First-principles data

| Compound | Space group | System | Method | Specific surface energy [J m⁻²] |
|---|---|---|---|---|
| AlHfTaN₄(010) | P2₁/c | - | r²SCAN | 2.0 |
| La₃Th₂Si₃C(11-22) | P6₃/mcm | - | r²SCAN | 1.0 |
| La₂CuGa₃(11-24) | P-6m2 | - | r²SCAN | 1.1 |
| Nb3Se2S4 | P42/n | (100) surface | PBEsol | 0.4 |